Computed values

| Compound | Space group | experiment | Theory | Formation energy per atom [eV per atom] |
|---|---|---|---|---|
| Sc2TiN3 | I4/mmm | - | r2SCAN | -2.08 |
| La3GaP4 | Pnma | - | r2SCAN+rVV10 | -1.41 |
| MoBiSmO5 | P-1 | - | r2SCAN+rVV10 | -2.46 |
| Cu2RhTi2Ge2Si2 | P4/nmm | - | r2SCAN | -0.48 |
| Ti6ThN2 | P1 | - | r2SCAN | -0.92 |
| FeYSr3N4 | P21/c | - | r2SCAN | -0.98 |
| CsTlGe2Te3 | P213 | - | r2SCANh | -0.40 |
| TaHfTbN4 | Pbca | - | r2SCAN | -1.74 |
| NaInS2 | R-3m | - | HSE06 | -1.00 |
| BeMnAlBO6 | P21/c | - | r2SCANh | -2.61 |
| GeTeS | P21/c | - | r2SCAN+rVV10 | -0.18 |
| Ti2ZrO5 | Cmcm | - | r2SCAN+U | -3.38 |
| LiAlH4 | P2/c | LiAlH4 (P21/c): formation enthalpy = -28.5 kcal/mol (298 K) | r2SCAN | -0.22 |
| WSc3N5 | P21/m | - | r2SCAN | -1.60 |
| Be17Ru2 | P-6m2 | - | r2SCAN | -0.20 |
| Al3SrB | Amm2 | - | r2SCAN | -0.29 |
| Sn18MgS41 | P1 | - | r2SCAN+rVV10 | -0.47 |
| Ga6PdCr5 | Immm | - | r2SCAN | -0.18 |
| MgAgLaSe3 | Pc | - | r2SCAN | -1.48 |
| Ti9Mo3Al4 | Pm-3m | - | r2SCAN | -0.32 |
| Ga2PdZnTe5 | P21/m | - | r2SCAN+rVV10 | -0.42 |
| VAl2MnSe5 | P3m1 | - | r2SCAN | -1.00 |
| RbSc(CO3)2 | C2/c | - | r2SCAN | -2.25 |
| GaMn4Ge3 | R3 | - | r2SCAN | -0.08 |
| FeScAlCrTe6 | P21/c | - | r2SCAN+rVV10 | -0.58 |
| Ru6Si | P21/m | - | r2SCAN | -0.14 |
| TiZr3N5 | C2/m | - | r2SCAN | -1.81 |
| V2BaSb2 | Pm | - | r2SCAN | -0.59 |
| Sr2RbAsI2 | P63/mmc | - | r2SCAN | -1.69 |
| MnGe2 | Pmmm | - | r2SCAN | 0.01 |
| SiBOF5 | P21/m | - | r2SCAN+rVV10 | -3.14 |
| CuBa4N3 | P2/c | - | r2SCAN | -0.43 |